## H₆KRbSi₂ (R-3m, rhombohedral)
r2SCAN+U ΔSCF estimate, scaled to measurement results
est. lowest Eu(II) 4f-to-5d transition energy in absorption: 2.70 eV

## P₂Rb₄S₆ (C2/m, monoclinic)
r2SCAN+U ΔSCF, scaled to measurement results
est. lowest Eu(II) 4f-to-5d transition energy in absorption: 2.78 eV

## Ca5Si2N6 (C2/c)
r2SCAN+U ΔSCF, scaled to measurement results
est. lowest Eu(II) 4f-to-5d transition energy in absorption: 1.47 eV

## Al₂S₄Sr (I-42d, tetragonal)
r2SCAN+U ΔSCF, scaled to measurement results
est. lowest Eu(II) 4f-to-5d transition energy in absorption: 2.66 eV

## BrH₃K₂Si (R3m, rhombohedral), site: K2
r2SCAN+U ΔSCF estimate, scaled to measurement results
est. lowest Eu(II) 4f-to-5d transition energy in absorption: 2.87 eV

## BaCaS₄Si (Pnma, orthorhombic)
r2SCAN+U ΔSCF, scaled to measurement results
est. lowest Eu(II) 4f-to-5d transition energy in absorption: 2.77 eV

## CaN₂Si (Pna2₁, orthorhombic)
r2SCAN+U ΔSCF, scaled to measurement results
est. lowest Eu(II) 4f-to-5d transition energy in absorption: 2.45 eV

## KBa4B3N6 (R-3m)
r2SCAN+U ΔSCF, scaled to measurement results
est. lowest Eu(II) 4f-to-5d transition energy in absorption: 2.17 eV